At the r2SCAN+D4 level, TaAl2S6(21-30) surface [P-31m] shows a surface energy per unit area of 0.2 J m⁻².

At the r2SCAN level, the (001) surface of PbCu2O2 [C2/c] shows a surface energy per unit area of 0.7 J m⁻².

According to an estimate of Ce³⁺'s light (r2SCAN+U ΔSCF and a learned potential's force constants, scaled to measurement), pyrochlore lanthanum hafnate has a predicted energy of the 5d–4f luminescence of Ce³⁺ of 3.27 eV.

At the r2SCAN level, BiSbO3 [P21/c] shows a shear modulus G of 27 GPa and a Young modulus of 65 GPa.